r2SCAN molecular dynamics run on p(2×2)-reconstructed clean Si(100) with buckled dimers, one impact of a neutral 25 eV F atom, normal incidence, impact line 1.79 Å from a top Si atom and 0.84 Å from another Si atom 1.4 Å below the top, slab at 0 K (remark: not checked against measurements; not converged with the k-mesh; one trajectory, not a mean) finished: relaxed depth of the F that stays below the host's highest atom, negative above it = 4.0 Å, number of slab bonds broken and not re-formed between the remaining atoms after relaxation = 4, count of newly formed bonds among the remaining slab atoms after relaxation = 6